Computed values

crystal & space group & case & method & result \\
\hline
trigonal NaBaC$_{8}$ & P3m1, no. 156 & - & r²SCAN+rVV10 & net magnetic moment μ 0.00 Bohr magnetons per atom \\
trigonal YAl$_{2}$Ge$_{2}$ & P$\bar{3}$m1, no. 164 & - & PBE & density 4.54 g/cm³; E$_{hull}$ (compound itself excluded from the hull) -19 meV atom⁻¹; cohesive energy per atom 4.13 eV atom⁻¹; total DOS at the Fermi energy 0.31 per eV per atom \\
tetragonal HfPdAu$_{2}$ & I4/mmm, no. 139 & - & r²SCAN & E$_{f}$ -0.61 eV atom⁻¹ \\
rhombohedral hafnium disulfide (HfS$_{2}$) & R$\bar{3}$m, no. 166 & - & r²SCAN & average volume per atom 26.1 Å³/atom \\
rhombohedral K$_{2}$BaCr$_{2}$O$_{8}$ & R$\bar{3}$m, no. 166 & - & r²SCAN & net magnetic moment μ 0.00 Bohr magnetons per atom \\
hexagonal K$_{4}$Au$_{3}$ & P6$_{3}$/m, no. 176 & - & a learned potential, on a structure that the potential relaxed and DFT didn't & mean atomic volume of the structure optimised with a machine-learned potential and not with DFT 36.41 Å³/atom; MLIP formation energy (MLIP-relaxed structure, no DFT relaxation) -0.063 eV atom⁻¹; MLIP energy above competing phases (MLIP-relaxed structure, no DFT relaxation) 73 meV atom⁻¹ \\
orthorhombic CsP$_{2}$ON$_{3}$ & Ima2, no. 46 & - & HSE06 & calculated bandgap 5.48 eV \\
triclinic In$_{7}$Ta$_{4}$F$_{24}$ & P$\bar{1}$, no. 2 & wavelength: 633, thickness: 10 & r²SCAN+rVV10, from the optical spectrum & conduction-electron plasma energy 2.31 eV \\
tetragonal ordered Cs$_{0.5}$Rb$_{0.5}$Br$_{3}$ & I422, no. 97 & gap: HSE06, wavelength: 589, thickness: 500 & r²SCAN with spin-orbit coupling, by independent particles and with the shift to HSE06's gap, at long wavelengths & independent-particle refractive index with SOC in the long-wavelength limit 2.10; long-wavelength birefringence in the independent-particle approximation with spin-orbit coupling 0.741 \\
monoclinic SrMg$_{2}$Ga$_{2}$N$_{4}$ & Cm, no. 8 & - & r²SCAN & average volume per atom 12.8 Å³/atom \\
γ′-trinickel aluminide & Pm$\bar{3}$m, no. 221 & - & r²SCAN, from the Fermi surface & average plasma frequency ω$_{p}$ 4.49 eV \\
CdSO₄·H₂O & P2₁/c, #14 & - & r²SCAN+rVV10 & average volume per atom 10.5 Å³/atom \\
trigonal HfTeSe & P3m1, no. 156 & temperature: 300 & Boltzmann equation in PET-MAD (on a structure that the potential relaxed and DFT didn't) & thermal-conductivity-weighted median phonon mean free path at 300 K from the BTE with a machine-learning interatomic potential 43.7 nm \\
tetragonal VBO$_{4}$ & I4$_{1}$/amd, no. 141 & - & HSE06 & calculated smallest direct gap 2.43 eV \\
orthorhombic MgZnNBr & Cmcm, no. 63 & - & r²SCAN & density 4.22 g/cm³; E$_{hull}$ (compound itself excluded from the hull) 29 meV atom⁻¹; cohesive energy per atom 3.20 eV atom⁻¹ \\
hexagonal FrHgSb & P6$_{3}$/mmc, no. 194 & - & optB86b-vdW & density 7.33 g/cm³; E$_{hull}$ (compound itself excluded from the hull) -34 meV atom⁻¹; total DOS at the Fermi energy 0.05 per eV per atom \\